Cd4Zn2S5Te in P1, Sb-on-S substitution (site 5 of 5), 1 of 10 replaced / r2SCAN (remark: doubtful) / net spin moment of the cell: 0.333 μB / largest spin moment on one atom: 0.080 μB
tetragonal YNbO4, Te-on-Nb substitution, 10% Te-doped / r2SCAN / net spin moment of the cell: 1 μB / largest spin moment on one atom: 0.168 μB
Cs2AgCl7 in C2/m, neutral Cl vacancy defect (2-fold site), 30-atom supercell / r2SCAN / net spin moment of the cell: 1 μB / largest spin moment on one atom: 0.266 μB
H4MnPO5F in P-1, neutral H vacancy (site 3 of 4), 24-atom cell / TASK / net spin moment of the cell: 9 μB / largest spin moment on one atom: 4.663 μB
Ca2OsInO6 in P2_1/c, neutral interstitial F, 40-atom supercell / BEEF-vdW (remark: not the ground state) / net spin moment of the cell: 11 μB / largest spin moment on one atom: 1.981 μB
VSb2Se4 in C2/m, neutral vanadium vacancy defect (site 2 of 2), 28-atom supercell / r2SCAN / net spin moment of the cell: 7 μB / largest spin moment on one atom: 2.508 μB
Zr3Pd4Sb4 in I-42m, neutral Sb vacancy (site 1 of 2), 33-atom cell / r2SCAN (remark: doubtful: the moment doesn't fit the electron count, so bands are partly filled on this k-mesh) / net spin moment of the cell: 0.801 μB / largest spin moment on one atom: 0.149 μB
K2BC3N3 in Fdd2, Se substituting for N (4-fold site), 1 in 12 / PBEsol / net spin moment of the cell: 1 μB / largest spin moment on one atom: 0.287 μB
Y2I2Cl in C2/m, Hf-on-Y substitution (next to 1 Cl), 1 of 12 replaced / r²SCAN+D3(BJ) / net spin moment of the cell: 1 μB / largest spin moment on one atom: 0.407 μB
Ruddlesden-Popper Ba2ZrO4, Ta-on-Zr substitution, 1 of 5 replaced / r²SCAN+D3(BJ) (remark: doubtful) / net spin moment of the cell: 0.097 μB / largest spin moment on one atom: 0.022 μB
MgHfO3 in R-3, neutral Mg-on-Hf antisite, 70-atom cell / PBEsol / net spin moment of the cell: 2 μB / largest spin moment on one atom: 0.279 μB
LiFeMoO4Cl in P2_1/m, In-on-Fe substitution, 1 of 4 replaced / r²SCAN+rVV10 / net spin moment of the cell: 11 μB / largest spin moment on one atom: 3.404 μB